Calculated properties

crystal  case  method  remark  surface preparation energy (distortion to the adsorption geometry) [eV]  adsorbate strain energy (distortion/interaction analysis) [eV]  interaction energy between the deformed adsorbate and the deformed surface [eV]  nonlocal correlation contribution to the adsorption energy (dispersion) [eV]
Sn(NMe2)4 adsorbed on α-cristobalite SiO2(101) with 4.9 Si-CH3 per nm²  molecular adsorption, coverage 0.61 nm⁻²  r2SCAN+rVV10  at best metastable, as a reacted form is lower in r2SCAN+rVV10  0.09  0.05  -0.71  -0.55